{"formula": "monoclinic hafnia", "case": "V_O-H_i associate, oxygen site having 3 hafnium neighbours, mean distance 2.08 Å, excess of spin-up over spin-down worth 1 μB at charge 0 and 0 μB at charge -1, charge -1 relaxed to a metastable form", "xc": "r2SCAN", "remark": "one charge is never the lowest (negative U); such energies were too low in their lab check", "vertical photoionisation energy for electron release from charge state -1 [eV]": 1.73}
{"formula": "4H-SiC", "sg": "P63mc", "case": "N on C's site next to O on C's site, on the hexagonal site of C and the quasi-cubic site of C, net spin 1 μB at charge 0 and 0 μB at charge -1, in a metastable form at charge -1", "xc": "DD-r²SCAN", "remark": "one charge is never the lowest (negative U); such values missed their lab check", "vertical photoionisation energy for electron release from charge state -1 [eV]": 1.22, "vertical emission energy for recombination of a valence band hole with the defect in charge state -1 [eV]": 2.28}